With r2SCAN with half a core hole, we obtain for an O atom (neighbours Ga at 1.83 Å (which has 4 O), In at 2.09 Å (5 O), In at 2.19 Å (5 O)) in amorphous InGaZnO4 of low density (5.24 g/cm³) (defect-free, quenched sample 4, 1 eV broadening, energy scale calibrated to ZnO's measured peak) (remark: such values missed their lab check; a learned potential made the glass) an oxygen K-edge absorption peak energy (5th of 5 peaks) of 546.1 eV.